Calculated properties

crystal & case & method & remark & result \\
\hline
a-SiO$_2$ with 4.1 OH/nm² & reaction O-H* + (O)2SiCl2* → (O)3SiCl* + HCl (later ligand exchange; following O-H* + SiCl4 → O-SiCl3* + HCl and then O-H* + O-SiCl3* → (O)2SiCl2* + HCl; the grafted Si is bonded to two O of the surface), cell cross-section 1.45 nm² parallel to the surface & HSE06-D3(BJ)//r2SCAN+rVV10 & r2SCAN+rVV10 missed its lab check on barriers; a higher saddle may lie on the way; may be largely strain; one patch of a glass that a learned potential made & forward reaction barrier, E$_a$,fwd 2.05 eV; E$_a$,rev (from adsorbed products) 1.21 eV \\
silicon (100)-(2×1) with a single chlorine on each dimer atom & etch step (*Si)SiCl3 → *SiCl + SiCl2(g) (SiCl2 leaving; once the site has reacted with 2 Cl2; Ge in place of one of the site's Si neighbours), simulation cell with a 1.18 nm² cross-section parallel to the surface & ωB97M-V//r2SCAN+rVV10 & r2SCAN+rVV10 missed its lab check on barriers; includes the strain of a crowded layer & ΔE‡ 0.96 eV; reverse activation barrier relative to the adsorbed products 0.26 eV; overall energy barrier, desorption included (largest energy rise from any state to any later state) 0.96 eV \\